Simulation summary

Formula, Symmetry, Functional, Remark, Result
GaBP2, R3m, DFT-LDA, -, heat of formation -0.18 eV per atom
IrNi, P-3m1, LDA (VWN), doubtful, magnetic moment per atom 0.00 μB/atom